Calculated properties

We ran r²SCAN on Zn₃RhSc₄ [P4/mmm] and found that its CIE L* is 73, its CIELAB red-green coordinate a* is 2, its CIE b* is 4 and its chroma C* is 4.
When RhNi₂W [I4̄m2] is calculated with r²SCAN, the CIE L* is 82, the CIELAB red-green coordinate a* is 2, the CIE b* is -3 and the chroma C* is 3.
We ran r²SCAN on Ga₈Zn₂Cu₃ [P2/m] and found that its CIE L* is 91, its CIELAB red-green coordinate a* is 0.00, its CIE b* is 0.00 and its chroma C* is 0.00.
We ran r²SCAN on PtTc₃ [P6₃/mmc] and found that its CIE L* is 84, its CIELAB red-green coordinate a* is 0.00, its CIE b* is -4 and its chroma C* is 4.
We ran r²SCAN on BiHf [P2₁3] and found that its CIE L* is 75, its CIELAB red-green coordinate a* is 0.00, its CIE b* is -1 and its chroma C* is 1.
We ran r²SCAN on Zn₂Cu₂Ca [I4/mmm] and found that its CIE L* is 93, its CIELAB red-green coordinate a* is -2, its CIE b* is 7 and its chroma C* is 8.
We ran r²SCAN on PtMgSr [P6̄2m] and found that its CIE L* is 83, its CIELAB red-green coordinate a* is -4, its CIE b* is 18 and its chroma C* is 18.
We ran r²SCAN on Ca2Ag2Ga3 [C2/m] and found that its CIE L* is 83, its CIELAB red-green coordinate a* is 0.00, its CIE b* is 1 and its chroma C* is 1.
When Ga₅Au₃Y₂ [P4̄m2] is calculated with r²SCAN, the CIE L* is 79, the CIELAB red-green coordinate a* is -2, the CIE b* is 4 and the chroma C* is 5.
When Zn₃Ag₂ [Immm] is calculated with r²SCAN, the CIE L* is 92, the CIELAB red-green coordinate a* is 1, the CIE b* is 3 and the chroma C* is 3.
When PrAuAl [Pnma] is calculated with r²SCAN, the CIE L* is 77, the CIELAB red-green coordinate a* is 4, the CIE b* is 10 and the chroma C* is 10.
When Ra2Ge [Pnma] is calculated with r²SCAN, the CIE L* is 76, the CIELAB red-green coordinate a* is 2, the CIE b* is 1 and the chroma C* is 2.
We ran r²SCAN on GaZnScGe [Pmmm] and found that its CIE L* is 85, its CIELAB red-green coordinate a* is 0.00, its CIE b* is 1 and its chroma C* is 1.
We ran r²SCAN on Pd2AuSi4 [R-3m] and found that its CIE L* is 78, its CIELAB red-green coordinate a* is 3, its CIE b* is 4 and its chroma C* is 5.
When Ga₂CuRu [P4/mmm] is calculated with r²SCAN, the CIE L* is 75, the CIELAB red-green coordinate a* is 5, the CIE b* is 5 and the chroma C* is 7.
We ran r²SCAN on Nb₃YBa₄O₁₂ [Im3̄m] and found that its CIE L* is 34, its CIELAB red-green coordinate a* is -7, its CIE b* is -10 and its chroma C* is 12.
When Au₂PdMg₄Li [R3̄m] is calculated with r²SCAN, the CIE L* is 83, the CIELAB red-green coordinate a* is 15, the CIE b* is 2 and the chroma C* is 15.
When LaSc2Au4Al [R-3m] is calculated with r²SCAN, the CIE L* is 79, the CIELAB red-green coordinate a* is 4, the CIE b* is 12 and the chroma C* is 13.
We ran r2SCAN+rVV10 on BiSb₄S₈ [F4̄3m] and found that its CIE L* is 68, its CIELAB red-green coordinate a* is -3, its CIE b* is -1 and its chroma C* is 4.
When SnGa₉In₂ [P4/mmm] is calculated with r²SCAN, the CIE L* is 96, the CIELAB red-green coordinate a* is 0.00, the CIE b* is 0.00 and the chroma C* is 0.00.
We ran r²SCAN on CaRh2GeSi [I4mm] and found that its CIE L* is 75, its CIELAB red-green coordinate a* is 0.00, its CIE b* is 8 and its chroma C* is 8.
We ran r²SCAN on SnAuCa₄N₂ [Amm2] and found that its CIE L* is 63, its CIELAB red-green coordinate a* is -1, its CIE b* is -9 and its chroma C* is 9.
We ran r²SCAN on AgPdMgGe [F4̄3m] and found that its CIE L* is 75, its CIELAB red-green coordinate a* is -2, its CIE b* is -4 and its chroma C* is 4.
We ran r²SCAN on Ir₃Ta₂B₅ [Imm2] and found that its CIE L* is 78, its CIELAB red-green coordinate a* is 0.00, its CIE b* is 1 and its chroma C* is 1.
When NiHfP₂ [P4/nmm] is calculated with r²SCAN, the CIE L* is 78, the CIELAB red-green coordinate a* is 1, the CIE b* is 1 and the chroma C* is 2.
We ran r²SCAN on AlMgY₂ [Fm3̄m] and found that its CIE L* is 80, its CIELAB red-green coordinate a* is 2, its CIE b* is 0.00 and its chroma C* is 2.
We ran r²SCAN on Ni₂Mg₃La [C2/m] and found that its CIE L* is 83, its CIELAB red-green coordinate a* is -1, its CIE b* is 0.00 and its chroma C* is 1.
When AuSc₃C [I4/mcm] is calculated with r²SCAN, the CIE L* is 72, the CIELAB red-green coordinate a* is -6, the CIE b* is -1 and the chroma C* is 6.
When AlZnMg [Imma] is calculated with r²SCAN, the CIE L* is 92, the CIELAB red-green coordinate a* is 1, the CIE b* is -1 and the chroma C* is 2.
When Al₄Ni₁₃Y₆ [Im3̄m] is calculated with r²SCAN, the CIE L* is 81, the CIELAB red-green coordinate a* is 0.00, the CIE b* is 8 and the chroma C* is 8.
When CaAuCdIn [Cmc21] is calculated with r²SCAN, the CIE L* is 80, the CIELAB red-green coordinate a* is -1, the CIE b* is -5 and the chroma C* is 5.
We ran r²SCAN on Ir₃MgSr₂As₄ [P4̄m2] and found that its CIE L* is 69, its CIELAB red-green coordinate a* is 4, its CIE b* is 14 and its chroma C* is 15.